First-principles data

Crystal; Functional; Remark; Result
HfRu (110) (Pm-3m)/TaSi2 (10-10) (P6_422) interface; r2SCAN+rVV10; -; "work of separation (WoS) 4.43 J m⁻²; d_min (film–substrate) 2.36 Å; contact potential V_c -0.09 eV"
YSi (010) (Cmcm)/CuScS2 (11-20) (P3m1) interface; r2SCAN+rVV10; this method failed a lab check: work of separation; work of separation (WoS) 1.32 J m⁻²